r2SCAN run on SrIr2Ge2 (space group I4/mmm), (100) surface, 8.4 Å film finished: surface energy = 1.4 J/m2
r2SCAN run on In₄HgSeTe₂ (space group #10), neutral missing Se atom, 32-atom cell finished: mean outward shift of the defect site's first shell of neighbours = -0.007 Å, largest shift of a host atom = 0.146 Å
PBEsol run on ScHfTaO₆ (100) (space group #102), 9.6 Å film finished: ionization energy = 7.8 eV
HSE06 run on Li2SrAsH (space group Cmcm) finished: volume = 17 Å³/atom
LDA run on PtRh2S4 (space group I41/amd), As substituting for S, 1 in 16 (remark: doubtful: it includes the strain energy of another functional's geometry) finished: substitution energy = 1.0 eV
rev-vdW-DF2 run on ordered W₀.₅Mo₀.₅S₀.₂₅Se₁.₇₅ (space group #156), neutral missing Mo atom (next to 6 Se), 36-atom cell, from the pure elements finished: formation energy = 5.2 eV
r2SCAN run on Ba₄Ag₃Ga (space group #25) finished: lattice constant a = 4.758 Å, lattice constant b = 4.951 Å, lattice constant c = 12.29 Å
HSE06 run on Y₃Ru₂Al₉ (space group #71), neutral missing Al atom (10-fold site), 42-atom cell, from the pure elements (remark: doubtful: it includes the strain energy of another functional's geometry) finished: formation energy = 2.2 eV